First-principles data

compound & case & method & isotropic ¹⁴N hyperfine coupling a [MHz] & axial ¹⁴N hyperfine coupling b (A∥ = a + 2b) [MHz] & quadrupole coupling eQVzz/h of ¹⁴N [MHz] & net spin on the atom (in its Voronoi cell) [electrons] \\
\hline
AlN & Zn dopant on an Al site paired with an O dopant on a N site, charge +1, spin 1/2, about Cs symmetry, nucleus: N with 4 Al at 1.88 to 1.90 Å, 2.96 Å from the atom with the most spin & PBEsol on HSE06 geometries & 1.18 & 2.29 & 0.28 & 0.043 \\